Formula  Space group  System  Theory  Remark  Result
4H-SiC  -  silicon-site vacancy paired with a nitrogen substitutional on carbon, 4H phase, S = 3/2 center at the C h site and Si k site, net charge 0 e, local symmetry close to Cs  DD-PBE0 on HSE06 geometries  such values missed their lab check; a state with opposed spins is lower; not HSE06's ground state; not corrected for spin contamination; values under 150 MHz may be the supercell's  zero-field splitting D (spin-spin part only) 1263 MHz; size of the zero-field splitting E (spin-spin part only) 37 MHz
α-cristobalite SiO2(101) slab with single (Q3) silanols at a coverage of 4.9 nm⁻²  -  surface O atom (bonded to H and Si, and to Zr of the adsorbate; level with the adsorbate-free surface's top heavy atom) beside reacted Zr(NMe2)4 (turned into C8H26N4Zr (with H2 from the slab, on O)), at a coverage of 0.61/nm²  PBEsol ΔSCF on r2SCAN+rVV10 geometries  its lab check passed, but had no case like this; other products may be lower  core-level O 1s binding energy (from the vacuum level of the adsorbate-free surface, calibrated to one measured line) 539.16 eV; core-level O 1s binding-energy shift (relative to the substrate's own line) 1.21 eV
polar orthorhombic (Pca21) ZrO2 with Y on 6.25% of the cation sites and compensating vacancies on 1.56% of the O sites  -  (001) film, +1% biaxial strain, Zr30Y2O63 SQS cell, homogeneous polarization switching with polar and spacer layers interchanged  r2SCAN+rVV10  -  mean travel of the anions relative to the cations 0.506 Å; effective charge of an anion over its travel -1.93 e
NiAl  Pm-3m  platinum impurity atoms dissolved, rich limits from the elemental reference phases or the onset of spontaneous vacancy formation, neglecting secondary compound phases  r2SCAN  this method missed its lab check; this route is in doubt  equilibrium activation energy of diffusion by Al vacancies, from its most stable site (Ni-rich) 2.98 eV; equilibrium activation energy of diffusion by Al vacancies, from its most stable site (Al-rich) 6.14 eV
Re  P63/mmc  slip by 1/3[-1-123] on (11-22)  RPBE on r2SCAN geometries  not checked against measurements  unstable stacking fault energy (also relaxed sideways) 2045 mJ/m²
gaseous BCl(AsH3)  -  name: (arsine)chloroboron  CCSD(T)//ωB97X-D3(BJ)  not checked against measurements; the neutral has a lower form  vertical ionization energy 9.35 eV; adiabatic ionization energy 7.41 eV; adiabatic electron affinity (the anion is rearranged) 3.02 eV
Hf(MeCp)2Me(OMe) adsorbed on bare RuO2(110)  -  coverage 0.85 per nm², reacted: its Hf on 1 O, rearranged, and in the adsorbate 4 Hf-C bonds opened and 1 C-C bond formed  r2SCAN+rVV10  this method missed its lab check; the slab's magnetism is unchecked; the slab's magnetism is probably much exaggerated; other products may be lower  reactive adsorption energy from the gas (negative if exothermic) -3.28 eV
α-phase Al2O3(0001) surface after hydroxylation, with an areal density of bridging OH of 15.3 nm⁻²  -  reaction O-Hf(NEtMe)3* + H2O → O-Hf(NEtMe)2(OH)* + HNEtMe (co-reactant's ligand exchange; following O-H* + Hf(NEtMe)4 → O-Hf(NEtMe)3* + HNEtMe; the grafted Hf is bonded to one O and two OH of the surface), in-plane supercell area 1.37 nm²  RPBE//r2SCAN+rVV10  r2SCAN+rVV10 missed its lab check on barriers  activation barrier (from the adsorbed state) 0.96 eV; transition-state energy (relative to the separated reactants) 0.74 eV; reverse barrier (from the adsorbed products) 1.75 eV
amorphous Al2O3/amorphous In3GaZn2O8 heterostructure  -  Zn atom (bonded to 3 O at 1.86 to 2.05 Å; 2.5 Å from the defect's centre; 1.9 Å into the amorphous In3GaZn2O8 from the interface) at an O vacancy with added F (charge +1; 2.6 Å into the amorphous In3GaZn2O8 from the interface) in a stack  PBEsol ΔSCF on HSE06 geometries  atoms' shifts narrowly missed their lab check; one small model of the interface  core-level Zn 2p binding-energy shift (relative to the same atom without the defect) 0.62 eV; initial-state part of the Zn 2p shift (relative to the same atom without the defect) 0.69 eV; final-state (screening) part of the Zn 2p shift (relative to the same atom without the defect) -0.07 eV
LiNbO3-type LiTaO3  -  nitrogen substitutional on oxygen  HSE06  the host's gap is unsure; not checked against measurements  transition level above valence band (+4/-1) 2.26 eV; transition level below conduction band (+4/-1) 3.23 eV
H-covered Si(100)-(2×1) at 1 ML (one H per dimer atom)  -  reaction Si-H* + MoCl5 → Si-MoCl4* + HCl (ligand exchange on a hydrogen-ended surface), in-plane supercell area 1.18 nm²  rev-vdW-DF2//r2SCAN+rVV10  not checked against measurements  activation barrier (from the adsorbed state) 0.73 eV; transition-state energy (relative to the separated reactants) 0.03 eV; reverse barrier (from the adsorbed products) 0.44 eV; overall barrier (largest rise from any state to a later one, desorption included) 0.73 eV
bare Mo(110)  -  phenylphosphonic acid adsorbed, 1.12 nm² cell  r2SCAN+rVV10  -  shortest distance from the molecule's C to the surface's Mo 2.18 Å; shortest distance from the molecule's O to the surface's Mo 2.19 Å; shortest distance from the molecule's P to the surface's Mo 3.09 Å; elongation of the molecule's most stretched C-C bond on adsorption 6 %; net Bader charge of the adsorbed molecule -1.41 e